formula  symmetry  case  functional  remark  result
1L-WS2 on 1L-MoS2 (R-type, AbA BcB)  -  stacking written from the bottom layer up, anion sites capitalized, lattice mismatch fully accommodated by strain  HSE06 on r2SCAN+rVV10 geometries  not checked against measurements  absolute Γ-point VBM position (referenced to the vacuum above) -5.838 eV; fraction of the VBM state localized on layer 1 from the bottom 35 %; fraction of the VBM state localized on layer 2 from the bottom 65 %; CB edge position (K point) vs. top vacuum level -4.246 eV; wavefunction weight on layer 1 from the bottom at the conduction band edge Ec 100 %; wavefunction weight on layer 2 from the bottom at the conduction band edge Ec 0.00 %
the gas-phase dissociative electron attachment e⁻ + AlH2(NMe3) → AlH2⁻ + NMe3  -  -  PBE0-D3(BJ)//ωB97X-D3(BJ)  not checked against measurements  Eth (thermochemical, 0 K) 0.20 eV
amorphous In-Ga-Zn oxide (In:Ga:Zn = 3:1:2)  -  In atom (with a share of the trapped electrons; neighbours O at 2.13, 2.17 and 2.30 Å; nearest metal Ga at 2.59 Å; 5.25 Å from the defect) at an O vacancy holding one H (charge -1; as H on metal; the missing O was bonded to 2 In and 1 Ga; nearest metals In at 2.0 Å, In at 2.3 Å, Ga at 2.4 Å, Ga at 3.0 Å and Zn at 3.5 Å)  r²SCAN  not checked against measurements; a learned potential made the glass; metals trap two of the electrons, and in HSE06 such forms are almost never as stable as charge +1; without the cell's charged background, about 0.2 eV higher per unit of positive charge; with the core hole its sign may differ  initial-state In 1s core-level binding energy shift relative to the In average in the defect-free film 0.45 eV; initial-state In 1s core-level binding energy shift relative to the same atom in the defect-free structure -0.43 eV
amorphous oxide with a metal composition of In:Ga:Zn = 2:2:1  -  Zn atom (bonded to 4 O at 1.94 to 2.09 Å), sample 4, generated by quenching, no defect introduced  r²SCAN  such values missed their lab check; a learned potential made the glass  nuclear quadrupole coupling constant C_Q of ⁶⁷Zn -21.7 MHz; asymmetry parameter η of the electric field gradient tensor 0.58
amorphous oxide with a metal composition of In:Ga:Zn = 1:1:2  -  Ga atom (bonded to 4 O and 1 H; to 4 O without the defect; 1.70 Å from the defect) at interstitial H (charge -1; as H on metal; nearest metals Zn at 1.7 Å, Ga at 1.7 Å, Zn at 2.9 Å, Zn at 3.0 Å and In at 3.3 Å)  HSE06 on r2SCAN geometries  such values missed their lab check; a learned potential made the glass; usually not the lowest form at this charge; includes a lasting rearrangement of the glass  ⁷¹Ga QCC (C_Q) 12.2 MHz
C2H4/Ru(10-15) adsorption system  -  -  rev-vdW-DF2  this method missed its lab check  adsorption energy ΔE_ads (exothermic negative) -1.78 eV; E_f (vs. CH4(g), H2(g)) 0.58 eV
the reaction Ni(cyclo[CCHCHCHCH])(NO)* → Ni(NO)* + cyclo[CCHCHCHCH]* on Ni-terminated δ-Ni2Si(100) (axes b < a < c)  -  -  harmonic transition-state theory on rev-vdW-DF2  this method missed its lab check on barriers  log10(kf/s⁻¹) at 200 °C 6.7; log10(kf/s⁻¹) at 300 °C 7.8; log10(kf/s⁻¹) at 400 °C 8.6; 300 °C reverse rate constant per site at unit coverages, log10(k/s⁻¹) 8.5
aqueous Ge(OH)3-Cl + H3PO4 reaction (Ge-Cl cleavage)  -  associative attack at 1 molar etchant, with 3 more water molecules included explicitly  ωB97M-V/C-PCM//B3LYP-D4  this method missed its lab check  reactant-complex free energy at 25 °C, referenced to the free reactants 9.2 kJ/mol; Gibbs free energy of the first transition state (Ge-O bond formation) relative to the separated reactants at 25 °C 13.6 kJ/mol; ΔG(INT1, adduct) at 25 °C relative to separated reactants -0.1 kJ/mol; free energy of the hydrogen-transfer transition state TS2 with respect to the isolated reactants at 25 °C 26.7 kJ/mol; Gibbs free energy of the second intermediate (adduct) relative to the separated reactants at 25 °C 11.3 kJ/mol; ΔG(TS3, Ge–Cl cleavage + H transfer) vs. separated reactants at 25 °C 19.8 kJ/mol
electron-impact fragmentation of CH2(SiCl3)2 gas into a rearranged SiCl3CH2SiCl2⁺ cation and the atomic anion Cl⁻  -  parent molecule: bis(trichlorosilyl)methane  r2SCAN-D4//ωB97X-D3(BJ)  not checked against measurements  Eth (thermochemical, 0 K) 7.84 eV
Langmuir–Hinshelwood step MoOCl4* + AlH3* → AlH3Cl* + MoOCl3* on Mo(110)  -  -  harmonic transition-state theory on optB88-vdW//rev-vdW-DF2  the same calculation in rev-vdW-DF2 missed its lab check on barriers; a bond is so stretched that an adsorbate may be little more than its pieces; the barrier may be far too high, as the path may not begin at the reactant's lowest pose; only an estimate, as no saddle converged  300 °C reverse rate constant per site at unit coverages, log10(k/s⁻¹) 1.3
Ir  Fm-3m  free-standing 1.11 nm thick (111) film, 5 atomic layers  PBEsol on rescaled r2SCAN geometries  not checked against measurements  energy per atom relative to the bulk crystal at 0 K 0.426 eV/atom; surface excess energy based on nominal area at 0 K 2.68 J m⁻²
calcium- and silicon-codoped wurtzite AlN, with 12.5% and 12.5% of cation sites occupied, respectively  -  σ = 0, single SQS configuration, Al36Ca6Si6N48  r²SCAN  -  ε11^S (static, ⊥ c) 8.85; clamped static relative permittivity along the c axis 9.92
ferroelectric orthorhombic (Pca2_1) Hf0.5Zr0.5O2(001) sandwiched between short-circuited Si-terminated MoSi2(001) electrodes  -  8 cation planes thick, ordered alloy, tetragonal MoSi2 strained to fit the film, abrupt single-domain model, polarization counted from cubic fluorite  spin-polarized r2SCAN+rVV10 on geometries relaxed without spin  the same calculation in r2SCAN+rVV10 missed its lab check; includes any change in the interface's bonding  ferroelectric modulation of the electron barrier height (polarisation away from minus towards the electrode) -0.71 eV
gaseous TeMe2  -  name: dimethyltellurium  ωB97X-D3(BJ)  -  Hirshfeld charge of the tellurium atom 0.07 e; Hirshfeld charge on each CH3 ligand -0.03 e
HfZrO4  Pc  N on O's site next to W on Hf's site, polar orthorhombic phase, Hf and Zr in alternate (001) planes, charge +1, on the O site with 2 Hf at 2.04 to 2.13 Å and 1 Zr at 2.17 Å  r²SCAN  such values missed their lab check  initial-state ΔBE(O 1s) vs. defect-free crystal (single atom at r = 2.2 Å from defect center) 0.53 eV; initial-state O 1s BE shift vs. pristine bulk (one atom at 2.3 Å from the defect center, lower-valued of 2 distinct environments there) 0.23 eV; initial-state ΔEB(O 1s) w.r.t. perfect crystal (one atom at r = 2.3 Å from defect center, higher-valued of 2 site types at this r) 0.74 eV; initial-state ΔBE(O 1s) vs. defect-free crystal (single atom at r = 2.5 Å from defect center) 0.59 eV; initial-state ΔBE(O 1s) vs. defect-free crystal (single atom at r = 2.6 Å from defect center) 0.64 eV; initial-state ΔBE(O 1s) vs. defect-free crystal (single atom at r = 2.9 Å from defect center) 0.10 eV
Ca-doped Al0.67Sc0.33N in the planar-constrained layered hexagonal phase (6.25% cation substitution, compensating vacancies at 2.08% of N sites)  -  σ = 0, single SQS configuration, Al29Sc16Ca3N47  r2SCAN+rVV10  -  average QTAIM atomic charge of Al 2.50 e; average QTAIM atomic charge of Sc 1.87 e; average QTAIM atomic charge of Ca 1.40 e; average QTAIM atomic charge of N -2.27 e
As substituting for one Si atom at a depth of 2.5 Å in Si-terminated tetragonal MoSi2(112)  -  -  r2SCAN+rVV10 on rescaled rev-vdW-DF2 geometries  the same calculation in rev-vdW-DF2 missed its lab check on pure metals  substitutional impurity formation energy (μ_As set by gaseous AsH3 minus 3/2 H2, μ_Si by bulk solid Si) 0.18 eV; segregation energy ΔE_seg referenced to a like site 4.4 Å beneath the surface (negative values favour this site) 0.14 eV
amorphous oxide with a metal composition of In:Ga:Zn = 10:1:1  -  O atom (bonded to 4 In; 3.26 Å from the defect) at an O vacancy (charge 0; the missing O was bonded to 4 In; nearest metals In at 1.9 Å, In at 2.1 Å, In at 2.3 Å, In at 2.3 Å and In at 3.4 Å)  r²SCAN  not checked against measurements; a learned potential made the glass; with the core hole its sign may differ  initial-state O 1s core-level binding energy shift relative to the O average in the defect-free film 0.17 eV; initial-state O 1s core-level binding energy shift relative to the same atom in the defect-free structure -0.10 eV
amorphous oxide with a metal composition of In:Ga:Zn = 4:2:3  -  O atom (bonded to 2 In and 2 Ga at 1.92 to 2.18 Å), sample 1, generated by quenching, no defect introduced  HSE06 on r2SCAN geometries  such values missed their lab check; a learned potential made the glass  ¹⁷O quadrupole coupling constant (C_Q) 3.00 MHz
amorphous Al2O3 (7.2 OH/nm²) after the reaction Mo(C6H6)2 → Mo(C6H6)* + C6H6  -  reaction Mo(C6H6)* + H2 → MoH(C6H6)* + H* (with that H on an atom that held the fragment), 1.11 nm² supercell  r2SCAN+rVV10  not checked against measurements; a lower path may exist; one patch of a glass that a learned potential made; the precursor's own reaction is doubtful; the saddle may be that of another motion; the slab has a lower form  barrier height measured from the adsorbed state 2.16 eV; apparent activation energy relative to the separated reactants 1.76 eV
H-covered Si(001)-2×1, with one As atom as the first atom's partner in its dimer  -  reaction H* + H* → H2(g) (recombinative desorption) at neighbouring atoms of two dimers in one row (Si-H and Si-H), no H on As, 2.36 nm² cell  r2SCAN+rVV10  this method missed its lab check on barriers  forward reaction barrier, Ea,fwd 2.35 eV; reverse barrier height with respect to the products in their adsorbed state 0.06 eV; energetic span of the reaction path, desorption included (largest rise from any state to a later one) 2.35 eV
amorphous In-Ga oxide (In:Ga = 2:1)  -  H atom (of a hydroxyl; nearest O at 0.966 and 2.09 Å; its O has In at 2.10 Å (which has 6 O), In at 2.17 Å (5 O)) at interstitial H (charge -1; as a hydroxyl; nearest metals In at 2.4 Å, In at 2.5 Å, In at 2.6 Å, Ga at 2.8 Å and In at 3.1 Å)  HSE06 on r2SCAN geometries  such values missed their lab check, which had only other elements; a learned potential made the glass; the structure isn't a minimum in HSE06; it may ionize in a larger cell; metals trap two of the electrons, and in HSE06 such forms are almost never as stable as charge +1  ²H QCC (C_Q) 0.299 MHz; asymmetry parameter η of the electric field gradient tensor 0.07
hydroxylated bixbyite In2O3(111) substrate with 3.4 × 10¹⁴ bridging OH groups/cm²  -  N atom (in C9H24HfN3; bonded to 2 C and Hf; accepting an H bond from O) of the adsorbed product of the step O-H* + Hf(NEtMe)4 → O-Hf(NEtMe)3* + HNEtMe, surface coverage 0.56 nm⁻²  r2SCAN on r2SCAN+rVV10 geometries  the product may have lower forms  ground-state QTAIM charge of N -1.30 e
Si at the coincidence interface of Rh(111) with Si-terminated 3C-SiC(111)  -  0.75 nm² of interface per solute atom, surface cell ratio 4:3, relative rotation 30°, residual SiC strain 0.7% / 0.7%  PBEsol  the same calculation in r2SCAN missed its lab check; an idealized interface, with no sites tried inside the SiC; the conductor would break within itself first; includes a transfer of charge that parted faces wouldn't have  ΔW_sep per solute atom (Rice-Wang), solute on the SiC fracture surface, negative for embrittlement 0.13 eV